First-principles data

Calculations on the Mg–F complex (MgAl–FO) in rhombohedral AlLaO$_3$ (energetically preferred configuration in each charge state) with HSE06 (remark: rough, as the host's stress is far from linear; the supercell may bias an open shell's anisotropy; it may have changed its form; not checked against measurements) yield an E$_{form}$(ε$_{biax}$ = -2%) − E$_{form}$(ε$_{biax}$ = 0), (001) plane, q = +1, E$_F$ = E$_V$ of 392 meV.
Calculations on Cl on O's site next to Mg on Zr's site in monoclinic ZrO2 (P21/c) (in its lowest form at each charge) with HSE06 (remark: it may have changed its form; not checked against measurements) yield an E$_{form}$(ε$_{biax}$ = -2%) − E$_{form}$(ε$_{biax}$ = 0), (001) plane, q = -1, E$_F$ = E$_V$ of 245 meV.